First-principles data

Compound	Symmetry	Method	Result
orthorhombic NaMnZrS₃	Cmcm	DFT (r2SCAN)	ρλ product along the least favorable axis 400 ×10⁻¹⁶ Ω m²; degree of transport spin polarisation -100 %
monoclinic Ni(IO₃)₂·4H₂O	P2₁/c	r2SCAN+rVV10 shifted to the HSE06 gap	static refractive index n(0) 1.77; electronic part of the relative permittivity (ε_el) 3.12; real part of the complex refractive index at 589 nm 1.79; long-wavelength birefringence 0.088; optical birefringence at 589 nm 0.094; Abbe number V_d 41
rhombohedral MnSnF₆	R3̄	r2SCAN+U	Mn spin moment magnitude (with SOC) 4.27 Bohr magnetons
monoclinic Ca₂PdRuO₆	C2/m	hybrid DFT (HSE06)	theoretical E_g (one spin channel) 1.99 eV